Simulation summary

## Au₄Ga₃La₂Si (P4̄m2, No. 115)
r2SCAN results
permittivity at 633 nm (ε1): -1.4
permittivity at 633 nm (ε2): 20

## Ba₂Bi₃Pd (Pmm2, No. 25)
r2SCAN+rVV10 results
permittivity at 633 nm (ε1): 1.6
permittivity at 633 nm (ε2): 16

## AlCr₃Nb₂ (R3̄m, No. 166)
r2SCAN results
permittivity at 633 nm (ε1): 0.91
permittivity at 633 nm (ε2): 33

## AgAuBi6 (R-3)
r2SCAN+rVV10 results
permittivity at 633 nm (ε1): -20
permittivity at 633 nm (ε2): 27

## Ca₃Cu₄Zn₂ (C2/m, No. 12)
r2SCAN results
permittivity at 633 nm (ε1): -13
permittivity at 633 nm (ε2): 12

## Au₇ScZn₅ (Imm2, No. 44)
r2SCAN results
permittivity at 633 nm (ε1): -14
permittivity at 633 nm (ε2): 17

## Ni8Zn (I4/mmm)
r2SCAN results
permittivity at 633 nm (ε1): -12
permittivity at 633 nm (ε2): 21

## AuIn₆La (P4/mmm, No. 123)
r2SCAN results
permittivity at 633 nm (ε1): -6.4
permittivity at 633 nm (ε2): 30

## AlHf₅ (Cmmm, No. 65)
r2SCAN results
permittivity at 633 nm (ε1): -6.3
permittivity at 633 nm (ε2): 22

## MgCu8Sn3 (P3m1)
r2SCAN results
permittivity at 633 nm (ε1): -23
permittivity at 633 nm (ε2): 26

## Mo₂Nb (I4/mmm, No. 139)
r2SCAN results
permittivity at 633 nm (ε1): -0.69
permittivity at 633 nm (ε2): 26

## Fe5IrPt2 (I4/mmm)
r2SCAN results
permittivity at 633 nm (ε1): -1.6
permittivity at 633 nm (ε2): 22

## Mn₂Ni₃Zn (P4/mmm, No. 123)
r2SCAN results
permittivity at 633 nm (ε1): -2.3
permittivity at 633 nm (ε2): 14

## Al₃EuGa (I4mm, No. 107)
r2SCAN results
permittivity at 633 nm (ε1): 7.1
permittivity at 633 nm (ε2): 24

## Ca2IrC (P4/mmm)
r2SCAN results
permittivity at 633 nm (ε1): 0.39
permittivity at 633 nm (ε2): 8.7

## Ga₃In (P6₃/mmc, No. 194)
r2SCAN results
permittivity at 633 nm (ε1): -56
permittivity at 633 nm (ε2): 15

## Se₄SnTe (P2/m, No. 10)
r2SCAN+rVV10 results
permittivity at 633 nm (ε1): 18
permittivity at 633 nm (ε2): 10

## Pt₂RhSi₂Y (P3̄m1, No. 164)
r2SCAN results
permittivity at 633 nm (ε1): -6.2
permittivity at 633 nm (ε2): 17

## RhS₅Y₆ (C2/m, No. 12)
r2SCAN results
permittivity at 633 nm (ε1): -3.0
permittivity at 633 nm (ε2): 9.2

## Al₄Hf₂Mo₃ (Fmmm, No. 69)
r2SCAN results
permittivity at 633 nm (ε1): 3.5
permittivity at 633 nm (ε2): 27

## CMo₂PuSi₂ (P4/mmm, No. 123)
r2SCAN results
permittivity at 633 nm (ε1): 6.2
permittivity at 633 nm (ε2): 22

## Ca4AgAuN2 (Amm2)
r2SCAN results
permittivity at 633 nm (ε1): 2.7
permittivity at 633 nm (ε2): 15

## VMn2Co (P4/mmm)
r2SCAN results
permittivity at 633 nm (ε1): 12
permittivity at 633 nm (ε2): 21

## NiSn₂ (Fm3̄m, No. 225)
r2SCAN results
permittivity at 633 nm (ε1): -10
permittivity at 633 nm (ε2): 47